DFT results

According to optB88-vdW//rev-vdW-DF2, cleavage of RuF5* into RuF4* and F* on CsCl-structured RuSi(110) with Ru/Si termination and 14.4 preadsorbed Si per nm² (A = 0.97 nm²) (remark: the same calculation in rev-vdW-DF2 missed its lab check on clean surfaces' barriers; no saddle was found on the path; the clean surface's value is doubtful; further bonds break past the saddle) has an energy of the proposed path's top less that on the clean surface, both relative to the gas of -1.78 eV.